{"compound": "ordered Hf₀.₂₅Ti₀.₇₅O₂", "space_group": "Cm, No. 8", "system": "+1% biaxial strain in the (100) plane", "method": "mBJ", "theoretical band gap [eV]": 3.21}
{"compound": "cubic double perovskite Sr₂AlSbO₆", "method": "PBEsol", "remark": "without LO-TO splitting", "highest Γ-point phonon frequency [1/cm]": 814}
{"compound": "C₃H₅AuClN", "space_group": "P2₁/m, No. 11", "method": "HSE06+BSE", "lowest direct exciton binding energy [eV]": 1.755, "lowest bright exciton energy [eV]": 3.268, "n_BSE(589 nm)": 1.886}
{"compound": "TiBi", "space_group": "P2₁3, No. 198", "method": "HSE06", "heat of formation [eV atom⁻¹]": -0.18}
{"compound": "BaGe2", "space_group": "P6/mmm", "method": "LDA", "density of electronic states g(E) within roughly 0.2 eV on either side of the Fermi level [states/eV per atom]": 0.430, "Hill-averaged shear modulus GH [GPa]": 16.28, "aggregate Young's modulus Y (VRH) [GPa]": 43.81, "elastic stiffness constant C11 [GPa]": 67.50, "elastic stiffness constant C12 [GPa]": 57.17, "elastic stiffness constant C13 [GPa]": 27.06}
{"compound": "CaPdSi₂Ge", "space_group": "I4mm, No. 107", "method": "PBEsol", "heat of formation [eV atom⁻¹]": -0.56}
{"compound": "HfTaWN₃", "space_group": "P3m1, No. 156", "method": "MS2", "heat of formation [eV atom⁻¹]": -0.83}
{"compound": "CaGeSe₂", "space_group": "Fd3̄m, No. 227", "method": "WC", "absorption edge at α = 10 μm⁻¹ [eV]": 2.279, "optical reflectivity at a wavelength of 589 nm [%]": 38.87, "n(589 nm)": 4.285, "k at 589 nm": 0.329, "n(193 nm)": 0.583, "k at 193 nm": 1.849}